| formula | space group | system | theory | remark | result |
|---|---|---|---|---|---|
| gas-phase dissociative electron attachment e⁻ + YCl2(SMe) → YCl(SMe) + Cl⁻ | - | - | r2SCAN-D4//ωB97X-D3(BJ) | not checked against measurements | 0 K thermochemical limit for the reaction 1.82 eV |
| P42/nmc tetragonal ZrO$_2$, Ba on 3.12% of cation sites, compensating O vacancies on 1.56% of O sites | - | polar-phase (111) in-plane lattice, ε$_∥$ = +3%, this phase in its lowest-energy epitaxial orientation, single quasirandom Zr$_{31}$BaO$_{63}$ supercell | HSE06 on r2SCAN+rVV10 geometries | not checked against measurements; the tetragonal cell is distorted, and is tetragonal only on average | HOMO offset relative to the polar Pca2_1 film, with levels aligned at the anions 0.04 eV; conduction-band-minimum shift from the polar Pca21 film's value, anion-aligned -0.01 eV |
| bare 4H-SiC(11-20) | - | recoil ejection of C from the surface, kick along the outward normal to the C atom, which has 3 C-Si bonds to the surface and is outermost, 1.07 nm² cell at 0 K | HSE06 on r2SCAN geometries | not checked against measurements | energy to remove a neutral C atom to infinity without relaxation 9.36 eV |
| Cu3 cluster adsorbed on monolayer MoS$_2$ | - | lowest-energy isomer identified, without surface reaction | rev-vdW-DF2 | the same calculation in r2SCAN+rVV10 missed its lab check | energy gain per atom on clustering of isolated adatoms (positive if clustering is favourable) 0.55 eV; energy cost of splitting off one atom as an isolated adatom 0.92 eV; E$_f$/atom, referenced to the bulk metal 1.64 eV; E$_b$ = (E$_{slab}$ + n E$_{atom}$ − E$_{cluster}$/slab)/n 1.95 eV |
| amorphous InGaZnO$_4$ quenched at 3 K/ps | - | In atom (neighbours O at 2.16, 2.20, 2.22, 2.23, 2.39 and 2.42 Å; nearest metal Ga at 3.15 Å; 2.05 Å from the defect) at an O vacancy (charge +1; the missing O was bonded to 1 In, 1 Ga and 1 Zn; nearest metals Ga at 1.9 Å, In at 2.1 Å, Zn at 2.2 Å, Ga at 3.6 Å and Ga at 3.7 Å) | LAK on r2SCAN geometries | a learned potential made the glass; this form is never the stable one in HSE06 | s-projected atomic spin population (PAW sphere) 0.007 electrons; p-projected spin density integrated over the atomic PAW sphere 0.005 electrons; d-orbital spin population in the atom's PAW sphere 0.004 electrons |
| a-SiO$_2$ slab with 4.1 surface OH per nm² | - | dichlorobis(cyclopentadienyl)hafnium adsorbed on a full inhibitor layer of bis(dimethylamino)dimethylsilane (bound by SiMe2(NMe2)2 + H* → SiC4H12N* + C2H7N; 2.1 per nm²), simulation cell cross-section 1.45 nm² | r2SCAN+rVV10 | one patch of a glass that a learned potential made; the slab has a lower form | shortest adsorbate–surface H–O distance (H of the adsorbate, O of the surface) 2.32 angstrom; precursor Hf height above the top non-hydrogen atom of the undisturbed layer 1.4 angstrom; net QTAIM (Bader) charge of the adsorbed species 0.00 e |
| (110)-oriented silicon with hydrogen surface termination outside the reaction site | - | band of the Ge-Cl stretch of Cl bonded to Ge (mixed with the motion of the slab's own bonds; one mode per cell) at the reacting site after the step SiH2Cl2(g) → SiH2Cl* + Cl* (at two bonded surface atoms (bare Ge and bare Ge)), supercell cross-section 1.3 nm² | r2SCAN+rVV10 | the product may have lower forms | average length of the stretching bonds 2.208 angstrom; Cartesian IFC between the bonded atoms in the bond direction 10.4 eV/Å² |
| slab model of the tetragonal Hf$_{0.5}$Zr$_{0.5}$O$_2$ (112) surface (P42/nmc, free-standing, 8 cation layers) | - | Miller indices referred to a 3.6 × 3.6 × 5.2 Å cell, alternating Hf and Zr planes, under -3% biaxial strain, clean surfaces | r2SCAN+rVV10 | not checked against measurements; the film left that phase as it relaxed, and what it became depends on the search | ECN of cation layer 1 from each surface, averaged over the two sides 5.2; ECN of cation layer 2 from each surface, averaged over the two sides 6.4; ECN of cation layer 3 from each surface, averaged over the two sides 6.5; ECN of cation layer 4 from each surface, averaged over the two sides 6.45 |
| Ir(111) with one fcc-bound O atom per four top-layer Ir atoms (2×2 periodicity) | - | C atom (bonded to O and Mo; one of 4 alike) of intact adsorbed Mo(CO)6, θ = 0.98 nm⁻² | PBEsol ΔSCF on r2SCAN+rVV10 geometries | its lab check passed, but had no case like this; partly dissociated, with a bond stretched by over 18%; at best metastable, as a reacted form is lower; a bond of the surface opens | C 1s core-electron binding energy (CEBE) from E$_F$ on a scale anchored to one measured line 286.10 eV |
| hydroxylated monoclinic HfO2(001), with 7.6 bridging OH per nm² | - | - | HSE06//r2SCAN+rVV10 | a thin slab's edges, which may be those of its other face | valence band maximum relative to vacuum -7.83 eV; E$_C$ relative to E$_{vac}$ -1.85 eV |
| cleavage of the B–O bond in the [BF(OH)$_2$-OH]⁻ anion by aqueous HF | - | explicit solvation by 3 extra waters, 1 molar etchant, dissociative channel | ωB97M-V/SMD//B3LYP-D4 | this method missed its lab check | ΔG‡ at 25 °C (maximum rise in G from the reactants or any prior minimum) 31.8 kJ mol⁻¹; log10 of the Eyring rate constant per bond (s⁻¹) at 25 °C and 1 M etchant 7.2 |
| gaseous InCl2(OSiH3) | - | name: dichloro(siloxo)indium | binary-encounter-Bethe (BEB) theory on Hartree-Fock orbitals with an ωB97M-V threshold | not checked against measurements | k$_{iz}$ (Maxwellian, T$_e$ = 2 eV) 2.2e-16 m³/s; k$_{iz}$ (Maxwellian, T$_e$ = 3 eV) 2.3e-15 m³/s; k$_{iz}$ (Maxwellian, T$_e$ = 5 eV) 1.7e-14 m³/s; k$_{iz}$ (Maxwellian, T$_e$ = 10 eV) 9.6e-14 m³/s |
| gas-phase ion-pair formation e⁻ + ScMe2(OH) → ScMe(OH)⁺ + CH3⁻ + e⁻ | - | - | B2GP-PLYP-D3(BJ)//ωB97X-D3(BJ) | not checked against measurements | 0 K thermochemical limit for the reaction 9.00 eV |
| gaseous Ta(NMe2)4 | - | name: tetrakis(dimethylamido)tantalum | ωB97M-V//ωB97X-D3(BJ) | not checked against measurements | ionization energy without geometry relaxation 5.15 eV; adiabatic ionization energy 4.42 eV |
| the gas-phase oxidative addition RhCl3 + H2 → RhH2Cl3 | - | - | transition-state theory with Eckart tunneling on PW6B95-D3(BJ)//ωB97X-D3(BJ) | the same calculation in ωB97M-V missed its lab check on rates; a ground state's spin is unsure; one step's saddle wasn't found in DFT; a far lower saddle may exist; may be far slower at low pressure; another path may be far faster | log10(k$_∞$/cm³ molecule⁻¹ s⁻¹) at 100 °C -14.2; log10(k$_∞$/cm³ molecule⁻¹ s⁻¹) at 200 °C -13.7; log10(k$_∞$/cm³ molecule⁻¹ s⁻¹) at 300 °C -13.3; log10(k$_∞$/cm³ molecule⁻¹ s⁻¹) at 400 °C -13.0 |
| F adatom on Mo(110) precovered with 7.1 F atoms per nm² | - | cell cross-section 1.12 nm^2 | rev-vdW-DF2 | the layer rearranges into a higher form than its reference, and a lower one may exist | net Bader charge of the adsorbate -0.69 e; adsorption-induced work function change 0.02 eV; highest-frequency harmonic mode of the adsorbate 409 cm-1 |
| NZr | Fm$\bar{3}$m | Cl trapped at a vacancy of Zr, Cl coordination: 6 N + 4 Zr, vacancy E$_f$ included, Cl ref.: HCl with H$_2$ evolved, Zr ref.: pure element | PBEsol on rescaled r2SCAN geometries | not checked against measurements | solution energy E$_{sol}$ excluding zero-point energy 7.26 eV; solution energy including r2SCAN zero-point energy 7.27 eV |
| germanium (space group Fd-3m) substitutionally doped with aluminum to 3.4×10²⁰ atoms/cm³ (0.781 atomic percent) | - | periodically repeated neutral dopants, lattice constants fixed at the undoped r2SCAN values, no SOC, L-point conduction band edge | r2SCAN meta-GGA | not checked against measurements | Γ-valley energy relative to the conduction band minimum in the undoped host -0.062 eV; dopant-induced change in the offset of the zone-center conduction valley from the band edge 0.010 eV; height of the valley at 0.81 of the Γ-to-X distance above the bottom of the conduction band in the pure host 0.346 eV; Δ-valley shift with respect to the CB edge due to doping (valley at 0.81 of Γ→X) -0.008 eV |
| a-In-Ga-Zn-O (In:Ga:Zn = 2:2:1) containing an H_i defect | - | independent structural model 1 with 168 atoms | HSE06 + transition-state theory with r2SCAN prefactors | a learned potential made the glass; the activation energy is too high, to judge by measurements | effective activation energy of defect diffusion, charge state +1, 100 to 400 °C 1.26 eV; log10 of the diffusion pre-exponential factor D$_0$ in cm²/s, charge state +1, 100 to 400 °C -0.9 |
| a Si dangling bond (backed by three O) near the interface of SiO2 on Si(001) (model 2) | - | 2.6 Å into the amorphous SiO2 from interface 1 | TASK | one site in one model; one charge is only metastable; the same calculation in HSE06 missed its lab check | ε(0/-1) − E$_{VBM}$, Si 1.54 eV |
| gaseous Si(CF3)Cl3⁺ | - | doublet, cation of: trichloro(trifluoromethyl)silane | ωB97X-D3(BJ) | - | ZPVE 0.552 eV; lowest harmonic frequency 48 cm-1; ω$_{max}$ (harmonic) 1388 cm-1 |
| amorphous multicomponent oxide with In, Ga and Zn cations in a mole ratio of 2:1:2 | - | O atom (bonded to 2 In and 2 Zn; 2.88 Å from the defect) at interstitial H (charge -1; as H on metal; nearest metals In at 1.8 Å, In at 2.0 Å, In at 3.0 Å, Ga at 3.0 Å and Zn at 3.2 Å) | HSE06 on r2SCAN geometries | such values missed their lab check; a learned potential made the glass; usually not the lowest form at this charge; the sign means little, as η is near 1 | ¹⁷O NMR quadrupolar coupling parameter C_Q 1.36 MHz |
| gaseous TiCp(OiPr)3 | - | - | PBE0-D3(BJ) | - | magnitude of the dipole moment 1.15 D; HOMO energy level -6.84 eV; calculated E$_{LUMO}$ − E$_{HOMO}$ 6.13 eV; ZPE 996.0 kJ mol⁻¹; S°(298 K) 658 J/(mol K); harmonic frequency of the strongest IR band 1193 cm-1 |
| the reaction W(N(CH3)2)* → W(CH3NCH2)* + H* on Si-terminated tetragonal WSi2(112) | - | - | RPBE//rev-vdW-DF2 | this method puts whole depositions too far uphill | ΔE$_{rxn}$ (species adsorbed separately) -0.02 eV |